Calculated properties

| formula | case | method | remark | result |
|---|---|---|---|---|
| initially bare RuAl(110), after adsorbing 4.0 O per nm² | reaction H2O(g) → O(surface) + H2(g), 1.00 nm² cell | rev-vdW-DF2//r2SCAN+rVV10 | r2SCAN+rVV10 missed its lab check; a rebuilt layer, which a real surface needn't reach; r2SCAN+rVV10's magnetism here may be an artefact | ΔE_r averaged over coverage from 0 to this value -1.33 eV |
| initially bare α-Al2O3(0001), after replacing 7.3 O per nm² by S | reaction O(surface) + 1/2 S2(g) → S(surface) + 1/2 O2(g), simulation cell with a 1.37 nm² cross-section parallel to the surface | rev-vdW-DF2//r2SCAN+rVV10 | not checked against measurements; a rebuilt layer, which a real surface needn't reach | ΔE_r averaged over coverage from 0 to this value 2.23 eV |
| Ge(100)-(2×1) passivated with one H per dimer atom, in which 4.7 H/nm² have been swapped for F | reaction H(surface) + 1/2 F2(g) → F(surface) + 1/2 H2(g), simulation cell with a 1.28 nm² cross-section parallel to the surface | HSE06//r2SCAN+rVV10 | r2SCAN+rVV10 missed its lab check on metals | ΔE_r averaged over coverage from 0 to this value -3.03 eV |
| 12.8 O atoms nm⁻² on initially bare CoSi2(111) ending in a Si-Co-Si trilayer | reaction H2O(g) → O(surface) + H2(g), simulation cell with a 1.10 nm² cross-section parallel to the surface | r2SCAN+rVV10 | not checked against measurements; a rebuilt layer, which a real surface needn't reach | ΔE_r averaged over coverage from 0 to this value -1.65 eV |
| clean Rh(100) surface after uptake of 0.9 Cl atoms/nm² | reaction 1/2 Cl2(g) → Cl(surface), simulation cell with a 1.15 nm² cross-section parallel to the surface | r2SCAN+rVV10 | this method missed its lab check; its electronic state is in doubt | ΔE_r averaged over coverage from 0 to this value -2.75 eV |
| hydroxylated bixbyite Y2O3(111), with 3.1 bridging OH per nm², after replacing 1.0 OH per nm² by Br | reaction OH(surface) + 1/2 Br2(g) → Br(surface) + 1/2 O2(g) + 1/2 H2(g), 1.94 nm² cell | rev-vdW-DF2//r2SCAN+rVV10 | not checked against measurements | ΔE_r averaged over coverage from 0 to this value 0.90 eV |
| clean Au(111) surface after uptake of 6.9 O atoms/nm² | reaction O(g) → O(surface), simulation cell with a 0.87 nm² cross-section parallel to the surface | r2SCAN+rVV10 | this method missed its lab check; a rebuilt layer, which a real surface needn't reach | ΔE_r averaged over coverage from 0 to this value -3.03 eV |
| initially bare InP(110), after adsorbing 4.1 N per nm² | reaction N(g) → N(surface), 1.47 nm² cell | r2SCAN+rVV10 | this method missed its lab check on metals; a rebuilt layer, which a real surface needn't reach | ΔE_r averaged over coverage from 0 to this value -4.74 eV |
| initially clean beta-Si3N4(10-10) after adsorption of 0.8 × 10¹⁴ HBr molecules/cm² | reaction HBr(g) → HBr(surface, split or whole), simulation cell with a 1.32 nm² cross-section parallel to the surface | rev-vdW-DF2//r2SCAN+rVV10 | not checked against measurements; a rebuilt layer, which a real surface needn't reach | ΔE_r averaged over coverage from 0 to this value -3.93 eV |
| hydroxylated m-ZrO2(001) (7.5 bridging OH/nm²) after adsorption of 5.6 HF/nm² | reaction HF(g) → HF(surface, split or whole), simulation cell with a 1.07 nm² cross-section parallel to the surface | (RPA+rSE)@PBEsol//r2SCAN+rVV10 | not checked against measurements; a lower structure may exist; a rebuilt layer, which a real surface needn't reach; rSE may overbind here | ΔE_r averaged over coverage from 0 to this value -1.54 eV |
| C54-type TiSi2(001), clean and reconstructed, after O adsorption at 11.5 nm⁻² | reaction O(g) → O(surface), simulation cell with a 1.57 nm² cross-section parallel to the surface | rev-vdW-DF2//r2SCAN+rVV10 | not checked against measurements; a rebuilt layer, which a real surface needn't reach; r2SCAN+rVV10's magnetism here may be an artefact | ΔE_r averaged over coverage from 0 to this value -7.12 eV |
| clean Ru(10-10) surface after uptake of 8.7 I atoms/nm² | reaction 1/2 I2(g) → I(surface), simulation cell with a 0.92 nm² cross-section parallel to the surface | rev-vdW-DF2//r2SCAN+rVV10 | r2SCAN+rVV10 missed its lab check; its electronic state is in doubt; r2SCAN+rVV10's magnetism here may be an artefact | ΔE_r averaged over coverage from 0 to this value -1.94 eV; coverage-averaged reaction energy, 6.5 nm⁻² → this coverage -0.87 eV |
| Cl/4H-SiC(11-20) at 7.5 Cl per nm², starting from the bare surface | reaction HCl(g) → Cl(surface) + 1/2 H2(g), simulation cell with a 1.07 nm² cross-section parallel to the surface | HSE06//r2SCAN+rVV10 | r2SCAN+rVV10 missed its lab check on metals | ΔE_r averaged over coverage from 0 to this value -1.08 eV |
| fluorinated m-HfO2(001) [7.6 bridging F nm⁻², 1.9 O nm⁻² → 2 F each] | reaction O(surface) + F2(g) → 2 F(surface) + 1/2 O2(g), simulation cell with a 1.05 nm² cross-section parallel to the surface | rev-vdW-DF2//r2SCAN+rVV10 | not checked against measurements; a rebuilt layer, which a real surface needn't reach; the starting surface has a lower form | ΔE_r averaged over coverage from 0 to this value -4.70 eV |
| ZrN(100) slab, initially bare, with F surface coverage of 14.3 atoms per square nanometre | reaction HF(g) → F(surface) + 1/2 H2(g), simulation cell with a 0.84 nm² cross-section parallel to the surface | RPBE//r2SCAN+rVV10 | not checked against measurements; a rebuilt layer, which a real surface needn't reach; the slab may be too thin | ΔE_r averaged over coverage from 0 to this value -1.43 eV |
| initially bare Al(100), after adsorbing 9.4 I per nm² | reaction HI(g) → I(surface) + 1/2 H2(g), 1.27 nm² cell | rev-vdW-DF2//r2SCAN+rVV10 | r2SCAN+rVV10 missed its lab check; a rebuilt layer, which a real surface needn't reach | ΔE_r averaged over coverage from 0 to this value -1.34 eV |